Computed values

| compound | case | functional | remark | result |
|---|---|---|---|---|
| InGaZnO$_4$ in a low-density amorphous state at 5.53 g/cm³ | Zn atom (neighbours O at 2.04, 2.12, 2.24 and 2.25 Å; H at 1.64 Å; nearest metal Ga at 2.92 Å; 1.64 Å from the defect) at interstitial H (charge -1; as H on metal; nearest metals Zn at 1.6 Å, Ga at 2.0 Å, Zn at 3.0 Å, Zn at 3.1 Å and In at 3.2 Å) | LAK on r2SCAN geometries | such values missed their lab check; a learned potential made the glass; usually not the lowest form at this charge | quadrupole coupling C_Q of ⁶⁷Zn -23.3 MHz; field-gradient asymmetry η 0.32 |
| amorphous In-Zn-O with In:Zn = 1:3 | Zn atom (bonded to 4 O at 1.98 to 2.05 Å), pristine structure from quench run 2 | r²SCAN | such values missed their lab check; a learned potential made the glass | quadrupole coupling C_Q of ⁶⁷Zn -13.8 MHz; field-gradient asymmetry η 0.26 |
| amorphous oxide with a metal composition of In:Ga:Zn = 1:3:6 | Zn atom (bonded to 3 O; to 4 O without the defect; 2.38 Å from the defect) at an O vacancy holding one H (charge +1; as H on metal; the missing O was bonded to 1 Ga and 3 Zn; nearest metals Ga at 1.7 Å, Zn at 2.1 Å, Zn at 2.4 Å, Zn at 2.8 Å and Zn at 3.3 Å) | r²SCAN | such values missed their lab check; a learned potential made the glass | quadrupole coupling C_Q of ⁶⁷Zn 56.2 MHz; field-gradient asymmetry η 0.27 |
| amorphous oxide with a metal composition of In:Ga:Zn = 2:3:1 | Zn atom (bonded to 4 O; to 5 O without the defect; 3.86 Å from the defect) at interstitial H (charge -1; as H on metal; nearest metals Ga at 1.5 Å, Ga at 1.9 Å, Ga at 3.1 Å, Ga at 3.6 Å and In at 3.8 Å) | LAK on r2SCAN geometries | such values missed their lab check; a learned potential made the glass; usually not the lowest form at this charge; includes a lasting rearrangement of the glass | quadrupole coupling C_Q of ⁶⁷Zn -26.1 MHz |
| amorphous oxide with a metal composition of In:Ga:Zn = 1:1:4 | Zn atom (bonded to 6 O; 3.29 Å from the defect) at an O vacancy (charge 0; the missing O was bonded to 1 In and 3 Zn; nearest metals Zn at 1.5 Å, Zn at 1.7 Å, Zn at 1.8 Å, In at 2.3 Å and Zn at 3.3 Å) | r²SCAN | such values missed their lab check; a learned potential made the glass | quadrupole coupling C_Q of ⁶⁷Zn 14.0 MHz; field-gradient asymmetry η 0.80 |
| amorphous Ga-Zn-O with Ga:Zn = 1:5 | Zn atom (bonded to 4 O; 3.26 Å from the defect) at an O vacancy holding two H (charge +2; as one H on metal and a hydroxyl; the missing O was bonded to 2 Ga and 1 Zn; nearest metals Ga at 1.4 Å, Zn at 1.9 Å, Ga at 2.3 Å, Zn at 3.6 Å and Zn at 3.6 Å) | r²SCAN | such values missed their lab check; a learned potential made the glass; includes a lasting rearrangement of the glass | quadrupole coupling C_Q of ⁶⁷Zn 23.3 MHz; field-gradient asymmetry η 0.26 |
| amorphous In-Zn-O with In:Zn = 1:1 | Zn atom (bonded to 4 O; 3.69 Å from the defect) at an O vacancy holding one H (charge -1; as H on metal; the missing O was bonded to 2 In and 1 Zn; nearest metals In at 1.6 Å, In at 1.8 Å, Zn at 2.3 Å, In at 3.2 Å and In at 3.3 Å) | LAK on r2SCAN geometries | such values missed their lab check; a learned potential made the glass; the structure isn't a minimum in HSE06; it may ionize in a larger cell; metals trap two of the electrons, and in HSE06 such forms are almost never as stable as charge +1 | quadrupole coupling C_Q of ⁶⁷Zn -20.5 MHz |
| amorphous In-Zn oxide (In:Zn = 1:5) | Zn atom (bonded to 4 O at 1.94 to 2.10 Å), defect-free, quenched sample 2 | HSE06 on r2SCAN geometries | such values missed their lab check; a learned potential made the glass; the sign means little, as η is near 1 | quadrupole coupling C_Q of ⁶⁷Zn -14.9 MHz |